{"formula": "Y2InN3", "sg": "Immm, No. 71", "xc": "LAK", "calculated electronic band gap [eV]": 1.94}
{"formula": "half-Heusler LaPtBi", "sg": "F-43m", "xc": "PBE", "polycrystalline P-wave velocity [km/s]": 3.370, "transverse sound velocity v_t of the polycrystalline aggregate [km/s]": 1.744, "elastic Debye temperature θ_D [K]": 190.9}
{"formula": "MnCo2", "sg": "P-3m1", "case": "at 2.5 GPa", "xc": "PET-OMAD-S (machine-learned potential)", "remark": "without LO-TO splitting", "ω_max(Γ) [1/cm]": 326}
{"formula": "HfZrGe2O8", "sg": "Pmm2", "xc": "PBEsol", "cell volume per atom [Å³/atom]": 10.5}
{"formula": "Hf3V2N5", "sg": "R-3m", "xc": "MACE-MPA-0 (machine-learned potential)", "lowest q = 0 optical phonon frequency ν_opt (minus sign if imaginary) [1/cm]": 66.14}
{"formula": "Nb2AsP", "sg": "P-6m2, No. 187", "xc": "PBEsol", "average DOS within approximately ±0.2 eV of the Fermi level [states/eV per atom]": 0.222, "average electron speed at the Fermi level [10⁵ m/s]": 3.143, "shear modulus (VRH average) [GPa]": 115.2, "Hill-averaged Young's modulus [GPa]": 286.7, "single-crystal elastic constant C11 [GPa]": 264.1, "single-crystal elastic constant C12 [GPa]": 108.0}
{"formula": "antifluorite potassium selenide", "case": "-1.5% biaxial strain in the (001) plane", "xc": "PBEsol", "remark": "doubtful", "directionally averaged hole effective mass (harmonic mean) [m_0]": 2.603}
{"formula": "Mg2CdHgTe4", "sg": "Cm, No. 8", "xc": "PBE", "remark": "doubtful: it includes the strain energy of another functional's geometry", "formation enthalpy [eV per atom]": -0.57}
{"formula": "Ga2AlPAs2", "sg": "I-4m2, No. 119", "xc": "r2SCAN", "formation enthalpy [eV per atom]": -0.53}
{"formula": "Ge2C3", "sg": "R-3m", "case": "at 3 GPa", "xc": "LDA", "calculated electronic band gap [eV]": 0.00}
{"formula": "ZrPtGe", "sg": "F-43m, No. 216", "xc": "r2SCAN", "lowest q = 0 optical phonon frequency ν_opt (minus sign if imaginary) [1/cm]": 173.9}
{"formula": "TiCoNi2Al2", "sg": "Amm2, No. 38", "case": "at 12 GPa", "xc": "MS2", "cell volume per atom [Å³/atom]": 11.5}